{"compound": "PtSnZrS6", "space_group": "Cm", "system": "atomically thin sheet, 1-layer", "method": "HSE03", "E_vac − E_VBM [eV]": 6.9}
{"compound": "NbLa2NaO6", "space_group": "R3", "method": "DD-r2SCANH", "calculated largest eigenvalue gap in the neighborhood of the Fermi level [eV]": 6.326, "calculated ε(lowest unoccupied) − ε(highest occupied) [eV]": 6.326}
{"compound": "Al3Ga4CuLa2", "space_group": "C222", "system": "Sn at the Ga position (site 2 of 3), site fraction 1/12", "method": "HISS", "electronic density of states near the Fermi level (within about 0.4 eV) [states/eV per atom]": 0.243}
{"compound": "MoTa2N3", "space_group": "P-6m2", "system": "(11-20) surface, t_film = 5.8 Å", "method": "r²SCAN", "electronic density of states near the Fermi level (within about 0.2 eV) [states/eV per atom]": 0.604}